With harmonic transition-state theory on optB88-vdW//rev-vdW-DF2, we obtain for the reaction Ru(CH2CHCHCH2)(CO)3* + O* → Ru(CO)3* + CH2CHCHCH2O* on Ru(0001) precovered with 10.1 O per nm² (1.59 nm² cell) (remark: the same calculation in rev-vdW-DF2 missed its lab check on clean surfaces' barriers; a ligand is bound by another atom than usual; the barrier may be too low, as DFT didn't follow the whole path; a lower path may have been missed; only an estimate, as no saddle converged; may be too fast, as any rise to the separated fragments isn't counted) a log10 of the forward rate coefficient in s⁻¹ per surface site at 200 °C, for unit coverages of the reactants of -7.7, a log10 of the forward rate coefficient in s⁻¹ per surface site at 300 °C, for unit coverages of the reactants of -3.7 and a log10 of the forward rate coefficient in s⁻¹ per surface site at 400 °C, for unit coverages of the reactants of -0.8.
Calculations on the reaction chd* → cyclo[CH2CHCHCHCHCH]* + H* on Ir(111) precovered with 1.9 (MeCp) per nm² (1.61 nm² cell, chd: 1,3-cyclohexadiene) with harmonic transition-state theory on r2SCAN+rVV10//rev-vdW-DF2 (remark: the same calculation in rev-vdW-DF2 missed its lab check on clean surfaces' barriers; may be too fast, as any rise to the separated fragments isn't counted) yield a base-10 logarithm of the forward reaction rate constant in s⁻¹ at 200 °C of 7.5, a base-10 logarithm of the forward reaction rate constant in s⁻¹ at 300 °C of 8.5 and a base-10 logarithm of the forward reaction rate constant in s⁻¹ at 400 °C of 9.2.
Calculations on the elementary step Rh(acac)3* → Rh(CH3C(O)CHC(CH2)O)(acac)2* + H* on Rh(211) with 5.6 NH nm⁻² preadsorbed (1.78 nm² cell, acac: acetylacetonate) with harmonic transition-state theory on optB88-vdW//rev-vdW-DF2 (remark: the same calculation in rev-vdW-DF2 missed its lab check on clean surfaces' barriers; may be too fast, as any rise to the separated fragments isn't counted) yield a base-10 logarithm of the forward reaction rate constant in s⁻¹ at 200 °C of 5.3, a base-10 logarithm of the forward reaction rate constant in s⁻¹ at 300 °C of 6.4 and a base-10 logarithm of the forward reaction rate constant in s⁻¹ at 400 °C of 7.2.
With harmonic transition-state theory on r2SCAN+rVV10//rev-vdW-DF2, we obtain for the reaction Mo((CH3)3CN)2Cl2* → Mo((CH3)3CN)Cl2* + (CH3)3CN* on Mo(110) precovered with 9.1 CO per nm² (1.75 nm² cell) (remark: the same calculation in rev-vdW-DF2 missed its lab check on clean surfaces' barriers; the surface itself rearranges; the layer rearranges into a higher form than its reference, and a lower one may exist; it may split as it lands; a ligand has nearly left the adsorbed molecule; the barrier may be far too high, as the path may not begin at the reactant's lowest pose; only an estimate, as no saddle converged; may be too fast, as any rise to the separated fragments isn't counted) a base-10 logarithm of the forward reaction rate constant in s⁻¹ at 200 °C of -6.4, a base-10 logarithm of the forward reaction rate constant in s⁻¹ at 300 °C of -2.7 and a base-10 logarithm of the forward reaction rate constant in s⁻¹ at 400 °C of -0.2.